DFT results

MgSnO3 (C2/m)
functional: HISS
calculated energy gap: 4.98 eV
observed: MgSnO3 (phase not stated): optical gap 3.38 eV (film, direct allowed, spray-deposited from 1:1 Mg:Sn solution, annealed at 500 C, Tauc plot)

Sc3Ag2Zn3 (P-62m, hexagonal)
functional: PET-OMAD-S (machine-learned potential)
volume per atom: 18.4 A^3/atom

BaCa2PAs (P4mm)
functional: PET-OMAD-S+D3(BJ) (machine-learned potential)
volume per atom: 33.7 A^3/atom

Zr3Ir2PdAl3 (P-62m, hexagonal)
functional: HSE06
formation enthalpy: -1.05 eV per atom

Sn2Ge5Si (P3m1, trigonal), +1.5% uniaxial deformation along [0001]
functional: HSE06
calculated energy gap: 0.00 eV

B5P3Sb2 (R3m), +2% biaxial strain in the (0001) plane
functional: r2SCAN
E_strain: 11.71 meV per atom
average in-plane stress (tensile positive): 6.345 GPa

CsAuMnTe2 (Cmme, orthorhombic), using the CsAuHgTe2 cell parameters
functional: MACE-MPA-0 (machine-learned potential)
remark: without LO-TO splitting
maximum zone-center phonon frequency (no LO-TO splitting): 201 cm-1

Mg2CdHg4S7 (R3m, rhombohedral), biaxial ε∥ = +0.5%, (0001) plane
functional: r2SCAN
calculated energy gap: 0.53 eV

Cd3ZnSe3Te (Cm), at 4.5 GPa
functional: PET-OMAD-S (machine-learned potential)
remark: without LO-TO splitting
maximum zone-center phonon frequency (no LO-TO splitting): 224 cm-1

BaAs2N (C2/m)
functional: HISS
volume per atom: 22.9 A^3/atom

Cd2Zn3Se4Te (Imm2, orthorhombic)
functional: PET-MAD-S 1.6+D3(BJ) (machine-learned potential)
B0: 54 GPa

HOF (P2_12_12_1, orthorhombic), under 4 GPa
functional: MACE-MPA-0+D3(BJ) (machine-learned potential)
remark: doubtful: it relaxed to a cell whose proportions differ from the given one's by over 8%; without LO-TO splitting
maximum zone-center phonon frequency (no LO-TO splitting): 2896 cm-1

InAl5As6 (P3m1, trigonal)
functional: r2SCAN
remark: doubtful
phonon thermal conductivity along the c-axis at 300 K: 14.50 W/m·K

CaHfN2 (I4_1/amd, tetragonal)
functional: LDA
remark: doubtful: it includes the strain energy of another functional's geometry
formation enthalpy: -1.82 eV per atom

HfTa2W3 (Cmm2)
functional: PBEsol
volume per atom: 17.0 A^3/atom

MnFe2Co3 (P4/mmm, tetragonal)
functional: MEAM (force field)
G_Hill: 66.75 GPa
Young's modulus (Voigt–Reuss–Hill average): 180.2 GPa
elastic constant C11: 225.8 GPa
elastic constant C12: 192.1 GPa
elastic constant C13: 181.0 GPa
elastic constant C33: 244.0 GPa

CaCP2 (R-3m, rhombohedral)
functional: LDA
remark: doubtful
electron effective mass m*: 0.19 m0

LaNiO3 (Imma, orthorhombic), [010]–[001] shear strain: +1.5%
functional: r2SCAN
remark: without LO-TO splitting
maximum zone-center phonon frequency (no LO-TO splitting): 606 cm-1

NiBiIn4 (P4/mmm, tetragonal)
functional: PBEsol
density of states within about 0.4 eV of the Fermi energy: 0.484 states/eV per atom

MnPt5 (P2/m)
functional: HSEsol
volume per atom: 14.7 A^3/atom

VMnAl2 (F-43m, cubic), -3% uniaxial deformation along [110]
functional: LDA
remark: doubtful: the gap is so narrow that the bands may be crossed or inverted
calculated energy gap: 0.02 eV

CdGePAs (I2_12_12_1, orthorhombic)
functional: PBEsol
volume per atom: 23.5 A^3/atom

AgCuAl6 (P4/mmm)
functional: r2SCAN
unit-cell parameter a: 5.604 angstrom
c-axis length: 3.964 angstrom
crystal density: 4.445 g/cm3
average nearest-neighbour interatomic distance: 2.753 angstrom

LaCuAl3 (I4mm, tetragonal)
functional: r2SCAN
lowest zone-center optical phonon frequency (negative if imaginary): 109.8 cm-1

YHBrI (P63mc)
functional: vdW-DF3-opt1
formation enthalpy: -1.68 eV per atom

Sc3In2Al2N7 (R-3m), +2% biaxial strain in the (0001) plane, other dimensions held
functional: HSE06
calculated smallest direct gap: 2.400 eV
E_strain: 14.55 meV per atom
average in-plane stress (tensile positive): 10.39 GPa

VNO2F6 (Cmmm, orthorhombic), under 3 GPa
functional: HSE06+D3(BJ)
lowest zone-center optical phonon frequency (negative if imaginary): 15.25 cm-1

CBrN (Pmmn, orthorhombic), under 6 GPa
functional: HSE06+D3
calculated smallest direct gap: 6.179 eV

AgCr4NiS8 (F-43m, cubic), using the AgCr4NiSe8 cell parameters
functional: HSE06
remark: doubtful
magnetization M: 0.64 μ_B/atom

Zn3Al (C2/m, monoclinic), biaxially strained by +2% in the (010) plane, cell otherwise fixed
functional: PBEsol
lowest zone-center optical phonon frequency (negative if imaginary): 73.86 cm-1

Sn2PbSi5 (Cmm2)
functional: GFN1-xTB (tight binding)
volume per atom: 25.7 A^3/atom

NiCuPb2 (P-3m1, trigonal)
functional: RPA@r2SCAN
formation enthalpy: 0.08 eV per atom